Simulation summary

When rock-salt CrN [Fm-3m] is calculated with r2SCAN, the root-mean-square displacement of Cr along one axis at 0 K is 0.035 Å and the root-mean-square displacement of N along one axis at 0 K is 0.049 Å.
When LaCoRhP₂ [I-4m2, No. 119] is calculated with r2SCAN + spin-orbit coupling, the MAE per unit volume is 0.18 MJ/m³ and the MCA energy is 0.095 meV per magnetic atom.
We ran r2SCAN on the Mössbauer signal from 189Os nuclei in filled skutterudite NdOs₄As₁₂ and found that its nuclear quadrupole coupling constant of osmium is 10.86 mm/s, its Os-site Vzz is 15.2 ×10²¹ V/m² and its (Vxx − Vyy)/Vzz at the Os site is 0.00.
When CaAu₂SiTe₄ [I222, No. 23] is calculated with r2SCAN+rVV10, the absolute value of the nuclear quadrupole coupling constant of gold is 516 MHz and the highest ν_NQR(Au) is 258 MHz.
We ran r2SCAN on the Mössbauer signal from 197Au nuclei in La₂RuAu [P4/mmm, No. 123] and found that its quadrupolar splitting for Au is -0.01 mm/s.
When Cs₂LiVCl₆ [P-3m1, No. 164] is calculated with r2SCAN + spin-orbit coupling, the MAE per unit volume is 0.0028 MJ/m³ and the MCA energy is 0.0046 meV per magnetic atom.
When a BiInO₃(010) [Pna2₁]/MgRh₂O₄(110) [Fd-3m] heterostructure is calculated with r2SCAN+rVV10 with HSE06 band edges, the conduction band offset (film relative to the substrate) is -0.21 eV.
When V₅Fe₂ [C2/m, No. 12] is calculated with r2SCAN + spin-orbit coupling, the MAE per unit volume is 0.055 MJ/m³ and the MCA energy is 0.0044 meV per magnetic atom.